Calculated properties

[RPBE//rev-vdW-DF2] adsorbed atomic H on Si-terminated Mo5Si3(110) (remark: the same calculation in rev-vdW-DF2 missed its lab check): formation energy (against H2(g)) = -0.42 eV
[RPBE//rev-vdW-DF2] Mo(N(CH3)2)3 adsorbed on Si-terminated tetragonal MoSi2(112) (remark: the same calculation in rev-vdW-DF2 missed its lab check): formation energy (against Mo(s), CH4(g), NH3(g) and H2(g)) = 6.34 eV
[r2SCAN+rVV10//rev-vdW-DF2] CHC(O)CH2O adsorbed on the Cu(111) surface (remark: the same calculation in rev-vdW-DF2 missed its lab check): formation energy (against CH4(g), H2O(g) and H2(g)) = 5.02 eV
[RPBE//rev-vdW-DF2] AlH(CH3)2F surface species on an Al3Ti(110) slab with aluminum termination (remark: the same calculation in rev-vdW-DF2 missed its lab check): formation energy (against Al(s), CH4(g), HF(g) and H2(g)) = -0.76 eV
[DD-PBE0] an interstitial O2 molecule in amorphous In-Ga-Zn oxide (In:Ga:Zn = 3:1:2), at a site beside a void where it rests at charge 0 as a triplet O2 molecule, with O bonded to no metal, and O bonded to no metal, Fermi level at the conduction band minimum, against O2 gas (remark: a learned potential made the glass; not checked against measurements, and a related check on crystals missed; without dispersion; one site in one model): formation energy (charge 0) = 0.17 eV, formation energy (charge -1) = -0.09 eV
[optB88-vdW//rev-vdW-DF2] atomic H adsorbed on Ir(111) precovered with 3.9 CH3C per nm², 1.03 nm² cell (remark: the same calculation in rev-vdW-DF2 missed its lab check on clean surfaces): formation energy (against H2(g)) = -0.43 eV, change in adsorption energy from the clean surface (positive if weaker) = 0.04 eV
[RPBE//rev-vdW-DF2] CH3C adsorbed on Al-terminated RuAl(100) (remark: the same calculation in rev-vdW-DF2 missed its lab check): formation energy (against CH4(g) and H2(g)) = 3.32 eV
[HISS] V_O near the interfaces of SiO2 on polar-terminated GaN, 1.2 Å into the amorphous SiO2 from interface 1, the Ga face, (0001), of GaN against SiO2, at a site bonded to 1 Ga + 1 Si, Fermi level at the VBM of GaN, against O2 molecules (remark: one site in one model; not checked against measurements): formation energy (charge +2) = -0.31 eV, formation energy (charge +1) = 2.76 eV, formation energy (charge 0) = 5.48 eV
[rev-vdW-DF2] CCHCHCCHCO adsorbed on the Rh(211) surface (remark: this method missed its lab check): formation energy (against CH4(g), H2O(g) and H2(g)) = 5.74 eV
[r2SCAN] F_O defect in amorphous InGaZnO4 with a low mass density of 5.24 g cm⁻³, at an O site originally bonded to Ga at 1.82 Å, Zn at 1.90 Å, In at 2.11 Å, Fermi level at the conduction band minimum, against ½F2 and ½O2 (remark: a learned potential made the glass; not checked against measurements; one site in one model): formation energy (charge +1) = -0.87 eV
[RPBE on r2SCAN geometries] WC (P-6m2, no. 187), neutral V_W (remark: not checked against measurements): formation energy (against bulk W) = 6.06 eV
[DD-PBE0] F dopant at the O site of amorphous In-Ga-O with cation ratio In:Ga = 1:5, at an O site originally bonded to Ga at 1.84 Å, Ga at 1.90 Å, Ga at 1.98 Å, Fermi level at the conduction band minimum, against ½F2 and ½O2 (remark: a learned potential made the glass; not checked against measurements; one site in one model): formation energy (charge +1) = 0.32 eV, formation energy (charge -1) = 0.94 eV
[rev-vdW-DF2] Mo(CH3NCH2)(N(CH3)2)3 adsorbed on Mo/N-terminated β-Mo2N(001) (remark: this method missed its lab check): formation energy (against Mo(s), CH4(g), NH3(g) and H2(g)) = 5.04 eV
[RPBE//rev-vdW-DF2] CH3C(CH)CH2 adsorbed on the Ru(10-15) surface (remark: the same calculation in rev-vdW-DF2 missed its lab check): formation energy (against CH4(g) and H2(g)) = 3.75 eV
[HISS] F dopant at the O site of amorphous In-Zn-O with cation ratio In:Zn = 5:1, at an O site originally bonded to Zn at 1.93 Å, In at 2.10 Å, In at 2.14 Å, Fermi level at the conduction band minimum, against ½F2 and ½O2 (remark: a learned potential made the glass; not checked against measurements; one site in one model; the ion has left its site, so it's more like an interstitial near a neutral vacancy; includes a lasting rearrangement of the glass): formation energy (charge -1) = 0.20 eV
[rev-vdW-DF2] Ti(N(CH3)2)3Cp(NH) adsorbed on N/Ti-terminated TiN(100) (remark: this method missed its lab check): formation energy (against Ti(s), CH4(g), NH3(g) and H2(g)) = 8.07 eV